Computed values

Crystal  System  Method  Remark  Result
lone Al adatom at an A-type step edge on the Al(111) surface  -  transition-state theory on RPBE with r2SCAN+rVV10's prefactor  the same calculation in r2SCAN+rVV10 missed its lab check on barriers; only a scale, as the barrier is under 3 kT  terrace site-to-site jump frequency per path at 25 °C 1e+12 s⁻¹; terrace site-to-site jump frequency per path at 100 °C 1.2e+12 s⁻¹; terrace site-to-site jump frequency per path at 250 °C 1.5e+12 s⁻¹; terrace site-to-site jump frequency per path at 400 °C 1.7e+12 s⁻¹
Si3N4 on the polar planes of Al0.25Ga0.75N  N atom (bonded to 3 Si at 1.70 to 2.04 Å; 2.0 Å from the defect's centre; 1.8 Å into the amorphous Si3N4 from the interface at the N face (000-1) of Al0.25Ga0.75N) at a Si dangling bond (backed by three N) (charge -1; 1.0 Å into the amorphous Si3N4 from the interface at the N face (000-1) of Al0.25Ga0.75N) in a stack  r2SCAN ΔSCF on HSE06 geometries  atoms' shifts narrowly missed their lab check; one small model of the interface  N 1s chemical shift relative to the same atom in the absence of the defect -1.27 eV
Mn adatom on freestanding h-BN monolayer with a B vacancy, biaxially stretched by 2%  where the atom settles on the sheet  r2SCAN+rVV10  this method missed its lab check  out-of-plane distance from the centre plane of the sheet 0.89 Å
N interstitial at the (131) twin boundary of C54-type TiSi2  most stable site, one solute atom per 0.73 nm², with a the shortest axis and c the longest  DFT-r2SCAN  -  closest N-Si separation at the solute atom 1.81 Å; closest N-Ti separation at the solute atom 2.04 Å; Bader charge of solute N -2.32 e; Voronoi atomic volume of segregated N 8.6 Å3
CH2C(C)O(ads) → CH2CO(ads) + C(ads) on Pt(111)  -  RPBE//rev-vdW-DF2  not checked against measurements  reaction energy for separately adsorbed reactants and products -0.22 eV
nickel interstitial in methylated silica glass (SiCOH) with two methyls per three silicon atoms  charge state q = +1, arithmetic mean over cells  r2SCAN+rVV10 on r2SCAN geometries  not checked against measurements; the glass is a bond-switching model  overall barrier to travel 10 Å from the most stable position 1.06 eV
otherwise clean Si0.5Ge0.5(001)-(2×1) coherently strained to Si (−2.0% strain)  reaction Cl* + H* → HCl(g) (recombinative desorption) at the two atoms of one dimer (Si-Cl and Si-H), 2.36 nm² slab cell  r2SCAN+rVV10  not checked against measurements; one random arrangement of the alloy  reaction energy to the separated products 2.83 eV
reaction Ru(cod)(CO)3* → Ru(cod)(CO)2* + CO* on Ru(0001)  cod: 1,5-cyclooctadiene  rev-vdW-DF2  the saddle is mainly another motion than the bond's breaking  ruthenium-oxygen distance in the activated complex (bond being broken) 2.50 Å; magnitude of the TS imaginary frequency with the slab atoms held fixed 41 1/cm; net Bader charge of the adsorbate at the transition state -0.91 e; ZPE(TS) − ZPE(reactant state) 0.01 eV
ZrO2 in the tetragonal P42/nmc phase with 3.12% anion-site N substitution and compensating vacancies on 1.56% of the O sites  epitaxially constrained to the polar phase's +2% biaxially strained (111) plane, in its own most stable orientation, Zr32O61N2 cell  r2SCAN+rVV10  this method missed its lab check; the tetragonal cell is distorted, and is tetragonal only on average; functionals disagree widely  one third of the trace of the static dielectric tensor at fixed strain 69.8; out-of-plane static permittivity at fixed strain, fourfold axis about 55° from the film normal 30.0; minimum principal value of the static relative permittivity tensor at fixed strain 19.6; intermediate principal value of the clamped static dielectric tensor 37.2; highest principal static relative permittivity at constant strain 152.6
HfO2(-111) (monoclinic, hydroxylated, terminal OH 2.3/nm², bridging OH 2.3/nm²)  band of the symmetric Si-C stretch of CH3 bonded to Si (one mode per cell) at the reacting site after the step O-H* + SiMe3Cl → O-SiMe3* + HCl, lateral cell size 1.3 nm²  DFT-PBEsol  the product may have lower forms  bond length averaged over the stretching bonds 1.876 Å
amorphous In-Ga-Zn-O (In:Ga:Zn = 2:1:1)  O atom (bonded to 1 In, 1 Ga and 1 Zn; to 1 In, 2 Ga and 1 Zn without the defect; 2.56 Å from the defect) at an O vacancy (charge 0; the missing O was bonded to 1 In, 1 Ga and 1 Zn; nearest metals Zn at 1.5 Å, Ga at 1.7 Å, In at 2.1 Å, Ga at 2.9 Å and Zn at 3.5 Å)  HSE06 on r2SCAN geometries  such values missed their lab check; a learned potential made the glass  ¹⁷O quadrupolar coupling constant C_Q -3.93 MHz
Si42C10O64 model of amorphous silicon oxycarbide containing 9 at.% carbon and no hydrogen  reaction Si-O + HCl → Si-Cl + H-O of one molecule with one Si-O bond, single site chosen for a low-energy transition state: bond length 1.7 Å, Si under attack with 3 O and 1 C neighbors, departing O with 2 Si neighbors and a bond angle of 125°  transition-state theory on r2SCAN+rVV10  not checked against measurements; the glass is a bond-switching model; no tunnelling or back reaction  log₁₀(k_0/s⁻¹) at 900 °C, with the zero-point term absorbed into the prefactor k_0 11.3